Simulation summary

## hexagonal Hf3Ir3GaGe2 in P-62m
r2SCAN results
formation energy: -0.92 eV per atom

## cubic SrSnF6 in Fm-3m
HSE06 results
formation energy: -3.22 eV per atom

## RhCo4Pt3 in C2/m
WC results
remark: doubtful: it includes the strain energy of another functional's geometry
formation energy: 0.00 eV per atom

## Ag2In2TeS3 in C2
PBEsol results
formation energy: -0.36 eV per atom

## monoclinic Nb4GeSe8 in C2/m, freestanding sheet, 1 layer thick
vdW-DF2 results
remark: doubtful: it includes the strain energy of another functional's geometry
formation energy: -0.59 eV per atom

## tetragonal FeCuAl in P4/nmm
SCAN+rVV10 results
remark: doubtful: it includes the strain energy of another functional's geometry
formation energy: -0.28 eV per atom

## trigonal Ba2Ag in P-3m1
SevenNet-l3i5 (machine-learned potential) results
formation energy: -0.21 eV per atom

## LaPd4AlIn in I-4m2
vdW-DF2 results
formation energy: -0.73 eV per atom

## cubic ordered Sn0.375Ge0.625 in P-43m
MACE-MPA-0 (machine-learned potential) results
formation energy: 0.04 eV per atom

## trigonal YCuS2 in P3m1
PBEsol results
formation energy: -1.44 eV per atom

## Cd3Zn2Te5 in Cm
HSE06 results
formation energy: -0.60 eV per atom

## hexagonal Sc2As in P-62m
LDA results
formation energy: -1.06 eV per atom

## monoclinic InVO4 in C2/m
r2SCAN results
formation energy: -2.26 eV per atom

## monoclinic Ni3Ag6In2 in C2/m
r2SCAN results
remark: doubtful: it includes the strain energy of another functional's geometry
formation energy: 0.11 eV per atom

## cubic Cr23C6 in Fm-3m
SevenNet-l3i5 (machine-learned potential) results
formation energy: -0.19 eV per atom
expt.: formation enthalpy = -87.2 kcal/mol (298 K)

## monoclinic IrNiCu4Ag in Cm
MACE-MPA-0 (machine-learned potential) results
formation energy: 0.16 eV per atom

## orthorhombic ZrTa2Ge6 in C222
PBEsol results
formation energy: -0.45 eV per atom

## tetragonal RuRh4 in I4/m
SevenNet-0 (machine-learned potential) results
formation energy: 0.03 eV per atom

## monoclinic ordered Ge0.8Sn0.1Si0.1 in Cm
PET-MAD-S 1.6 (machine-learned potential) results
formation energy: 0.03 eV per atom

## tetragonal Ti2Ni2Al in P4/mbm
r2SCAN results
formation energy: -0.54 eV per atom

## rhombohedral InGeTe2 in R-3m
MS-PBEl results
remark: doubtful: it includes the strain energy of another functional's geometry
formation energy: -0.15 eV per atom

## orthorhombic Ag2GeS3 in Cmc2_1
SCAN results
remark: doubtful: it includes the strain energy of another functional's geometry
formation energy: -0.28 eV per atom
expt.: formation enthalpy = -0.342 eV/atom (298 K, EMF)

## monoclinic ZrSn2SSe5 in Cm
r2SCAN results
remark: doubtful: it includes the strain energy of another functional's geometry
formation energy: -0.79 eV per atom

## monoclinic Ga4TeSeS2 in Cm
r2SCAN+rVV10 results
remark: doubtful: it includes the strain energy of another functional's geometry
formation energy: -0.63 eV per atom